* Al knocked out of InSb at +0.3% strain: VASP (LDA) activation energy for return 0.326 eV, pair relaxation volume ΔV_rel -15.0 Å^3
* Hg knock-out event in GaP at −2% lattice strain: PBEsol with the dimer method activation energy for return 0.0861 eV
* Cd knock-out event in GaSb at −2.2% lattice strain: PBEsol with the dimer method activation energy for return 0.199 eV
* Tl knock-out event in InSb at −1% lattice strain: PBEsol with the dimer method activation energy for return 0.798 eV
* aluminum ejected from its site in the AlN lattice: PBEsol with the dimer method activation energy for return 1.76 eV
* indium ejected from its site in the InP lattice: VASP (LDA) activation energy for return 0.534 eV, pair relaxation volume ΔV_rel -8.39 Å^3
* Tl knock-out event in InAs at −2% lattice strain: PBEsol with the dimer method activation energy for return 0.457 eV
* zinc ejected from its site in the GaAs lattice: VASP (LDA) activation energy for return 0.217 eV, pair relaxation volume ΔV_rel -5.75 Å^3